Simulation summary

Within r2SCAN, Ru1 S4 Ti2 (C2/m, #12) is found to have a Ti 3d orbital occupancy per atom of 2.8, an occupied Ti 3d band center relative to the Fermi level of -3.12 eV, a Ru 4d orbital occupancy per atom of 7.1, an occupied Ru 4d band center relative to the Fermi level of -2.74 eV, a S 3p orbital occupancy per atom of 4.5 and an occupied S 3p band center relative to the Fermi level of -4.69 eV.
Within r2SCAN, In1 Nb4 Ti1 (Cmmm, #65) is found to have a Ti 3d orbital occupancy per atom of 2.8, an occupied Ti 3d band center relative to the Fermi level of -1.26 eV, a Nb 4d orbital occupancy per atom of 4.3, an occupied Nb 4d band center relative to the Fermi level of -1.69 eV, an In 5s orbital occupancy per atom of 1.1 and an occupied In 5s band center relative to the Fermi level of -6.30 eV.
Within r2SCAN, Sc4PdZnAl2 (R-3m) is found to have an Al 3p orbital occupancy per atom of 2.8 and an occupied Al 3p band center relative to the Fermi level of -2.22 eV.
Within r2SCAN, Fe1 Pt1 Ru1 Ta1 (Pmmm, #47) is found to have a Ta 5d orbital occupancy per atom of 3.9, an occupied Ta 5d band center relative to the Fermi level of -3.29 eV, a Fe 3d orbital occupancy per atom of 6.6, an occupied Fe 3d band center relative to the Fermi level of -2.78 eV, a Ru 4d orbital occupancy per atom of 7.4 and an occupied Ru 4d band center relative to the Fermi level of -2.61 eV.
Ba2CuMgMn2F14 (P-1) was studied in r2SCAN+U, where its Ba 5p orbital occupancy per atom equals 6.0, its centre of gravity of the occupied Ba 5p states with respect to the top of the valence band equals -10.45 eV, its Cu 3d orbital occupancy per atom equals 9.1, its centre of gravity of the occupied Cu 3d states with respect to the top of the valence band equals -3.34 eV, its Mn 3d orbital occupancy per atom equals 4.8 and its centre of gravity of the occupied Mn 3d states with respect to the top of the valence band equals -3.77 eV.
Within r2SCAN, La2Pd2Pb (P4/mbm) is found to have a La 5d orbital occupancy per atom of 2.0, an occupied La 5d band center relative to the Fermi level of -2.36 eV, a La 4f orbital occupancy per atom of 0.2, an occupied La 4f band center relative to the Fermi level of -1.97 eV, a Pd 4d orbital occupancy per atom of 9.2 and an occupied Pd 4d band center relative to the Fermi level of -3.28 eV.
Within r2SCAN, P1 Sc5 Se5 (C2/m, #12) is found to have a Sc 3d orbital occupancy per atom of 1.8, a P 3p orbital occupancy per atom of 4.1, an occupied P 3p band center relative to the Fermi level of -3.59 eV, a Se 4p orbital occupancy per atom of 4.8 and an occupied Se 4p band center relative to the Fermi level of -4.19 eV.
Eu1 K1 Se4 V1 (P2₁/m, #11) was studied in r2SCAN+rVV10, where its K 3p orbital occupancy per atom equals 6.0, its centre of gravity of the occupied K 3p states with respect to the top of the valence band equals -14.29 eV, its Eu 5d orbital occupancy per atom equals 1.5, its Eu 4f orbital occupancy per atom equals 6.8, its centre of gravity of the occupied Eu 4f states with respect to the top of the valence band equals -0.18 eV and its V 3d orbital occupancy per atom equals 3.8.